DFT results

At the G0W0 with the Wannier-Mott model (from r2SCAN) level, InAsO₄ [P2/c] (remark: with the Wannier-Mott model standing in for that equation, estimated for the indirect exciton, with the direct one at 3.62 eV) shows a theoretical optical gap E_opt from G_0W_0 plus the Bethe-Salpeter equation of 3.51 eV. According to VASP (PBEsol with hybrid band edges), GaSb, doped with 10^19.4 cm⁻³ Zn, grown at 700 °C with anion share 0.65 has a log₁₀ of the free-hole density n_h in cm⁻³ of 19.40, an acceptor ionization energy E_A of 0.0107 eV, a decimal logarithm of the compensation charge density in cm⁻³ of 16.11 and a chemical-potential supersaturation of -0.501 eV. According to the study of a defect (r2SCAN, against HSE06's band edges), an interstitial H atom in Rb₄HfO₄ [P4̄2₁c] has an E_form (mid-gap Fermi level, growth conditions favoring the defect) of 0.46 eV. At the optB86b-vdW level, Sc2CBr2 [R-3m] shows an E_compound − E_competing phases of 143 meV atom⁻¹. At the r2SCAN level, Be₅Al₃B₄H [R3m] (no spin) shows a crystal density of 2.37 g/cm3, a cohesive energy (E_coh) of 4.33 eV per atom and a total DOS at the Fermi energy of 0.026 per eV per atom. At the r2SCAN level, the (112) surface of Th2SbO2 [I4/mmm] shows a surface energy γ of 1.10 J m⁻². At the DD-r2SCANH with spin-orbit coupling level, K₂MoO₄ [C2/m] shows a minimum direct energy gap less the fundamental gap with the dielectric-dependent hybrid DD-r²SCANH of 0.15 eV. According to DD-RSH-CAM with spin-orbit coupling, Li4TeI2 [P-3m1] has a theoretical DD-RSH-CAM minimum direct gap minus fundamental gap of 0.24 eV. At the r2SCAN level, TiF₄ [I4/mmm] shows a crystal density of 3.38 g/cm3 and a cohesive energy (E_coh) of 5.19 eV per atom. As measured, TiF4 (Pnma) has a density of 2.798 g/cm³ (293.7 K) and a cohesive energy of 5.06 eV per atom (heats of formation). According to r2SCAN, Pt₂CuZn [Fm3̄m] has a volume per atom of 13.7 Å3/atom. According to PBE, Ba₃Cu₂Au₂ [Immm] has a volume per atom of 31.6 Å3/atom. According to r2SCAN+rVV10, the (001) face of KIrP [P4/nmm] has a workfunction of 2.62 eV. At the DFT code (r2SCAN) level, the Ag contact to GaP(110) through H-capped 1-atomic-layer Si shows an electron SBH of 0.967 eV. According to r2SCAN, WBe₇₁ [P6̄2m] has a crystal density of 2.34 g/cm3, a cohesive energy (E_coh) of 3.82 eV per atom and a total DOS at the Fermi energy of 0.138 per eV per atom. At the r2SCAN level, Na₂GeTeO₆ [R3] shows an E_form of -1.68 eV per atom. According to VASP (PBEsol, Makov-Payne), Se in Al28Ga16B4N48 at −1% strain has a depth of the (+/−) charge transition level of 0.247 eV and an optical ionization energy E_opt of 1.37 eV. According to r2SCAN, the (001) face of KYNi₄Ge₄ [P4/mmm] (another cut, no spin) has a surface energy γ of 0.62 J m⁻². According to PBE, SrThRu₄ [P3̄m1] has a volume per atom of 19.1 Å3/atom. At the PBE level, CuNi₂S₄ [Fd3̄m] shows an E_form of -0.32 eV per atom. According to r2SCAN with spin-orbit coupling, ΔSCF scaled to measurement, Rb₂ZrO₂S [Cmcm] (ion: Bi3+) has an E_abs(Bi³⁺, A band) of 2.70 eV. According to r2SCAN+rVV10, Y₅Th₃Ru₈ [Pm3̄m] has a total magnetic moment per atom of 0.00 μB/atom. According to VASP (PBEsol), ZnTe doped to 10^17.5 cm⁻³ with phosphorus and grown at 320 °C in 10^0 bar of hydrogen with the anion chemical potential a fraction 0 of the way from the anion-poor to the anion-rich limit has a log₁₀ of the free-hole density n_h in cm⁻³ of 17.42, a log₁₀ solid solubility (cm⁻³) of 19.14 and a chemical-potential supersaturation of -0.395 eV. At the DFT code (r2SCAN) level, a solid solution of 50 mol% GaP in GaAs, Zn-doped at a level of 10^18.25 cm⁻³, grown under hydrogen (10^−1 bar, 600 °C, anion share 0.57) and thermally annealed at 550 °C (remark: an upper limit) shows a decimal logarithm of the compensation charge density in cm⁻³ of 12. According to our DFT code (r2SCAN, Freysoldt), threefold vacancy in polar HfO2 at Δμ(O) = −2 eV has a first-electron relaxation energy of 1.04 eV, a first-electron optical trap depth of 3.27 eV and an E_b of 0.000 eV.